Within r²SCAN, orthorhombic Zn2Mg2S3Te (space group Amm2, #38) is found to have a mean electron mass of 0.22 electron masses.
Within LAK, TiRhAl2 (space group P4mm) is found to have a density of states within about 0.2 eV of the Fermi level of 0.750 states/eV per atom and a mean Fermi velocity of 2.407 10⁵ m/s.
Within B1WC, β-TiAl2O5 (uniaxial strain ∥ [010]: -2.4%) is found to have a theoretical band gap of 4.51 eV.
Within r2SCAN+rVV10, tetragonal Ni6AlSi (nickel aluminum silicide) (space group P4/mmm, #123) is found to have an energy of formation of -0.44 eV per atom.
triclinic GeC2N2S2 (space group P-1, #2) was studied in r2SCAN+rVV10 (remark: without LO-TO splitting), where its top optical phonon equals 2117 cm⁻¹.
1T-PtSe2 (space group P-3m1, #164) (+2.25% shear, axes [11-20] and [0001]) was studied in OFR2, where its density of states within about 0.2 eV of the Fermi level equals 0.175 states/eV per atom and its mean Fermi velocity equals 3.410 10⁵ m/s.
cubic RhBiS (rhodium bismuth sulfide) (space group P213, #198) was studied in PBEsol, where its energy of formation equals -0.48 eV per atom.
Within r2SCANh, monoclinic SnGeSe4 (space group C2, #5) (uniaxial strain ∥ [100]: -2%) is found to have a theoretical smallest direct gap of 2.432 eV, an energy relative to the unstrained cell of 0.513 meV/atom and a uniaxial stress, positive in tension of -0.283 GPa.
Within PET-OMat-S (machine-learned potential), Hf2NbRu2Cu (space group P4mm) is found to have a bulk modulus of 180 GPa.
Ti3W3Si4 (space group Amm2) was studied in r²SCAN, where its volume equals 14.5 Å³ per atom.
monoclinic La-Ni-Pt-Zn compound La4Ni3PtZn2 (space group Cm, #8) was studied in AM05, where its density of states within about 0.4 eV of the Fermi level equals 0.774 states/eV per atom.
Within r²SCAN, MgCdPb2P4 (space group I-4) is found to have a lowest optical phonon at the zone centre (negative if imaginary) of 55.80 cm⁻¹.
Within LDA (VWN), tetragonal Ta-W-Ru compound TaW2Ru2 (space group I4/mmm, #139) is found to have a density of states within about 0.2 eV of the Fermi level of 1.114 states/eV per atom.
Mo4SnGeC2 (space group P-6m2) (on the lattice of Mo4AlGeC2) was studied in PBEsol, where its density of states within about 0.2 eV of the Fermi level equals 0.560 states/eV per atom.
Within LAK, tetragonal V-Ta-Mo compound V6TaMo (space group P4/mmm, #123) is found to have a theoretical band gap of 0.00 eV.
rhombohedral InZnPS (space group R3m, #160) (at the lattice parameters of ZnGaPS) was studied in HSE06, where its theoretical band gap equals 1.90 eV.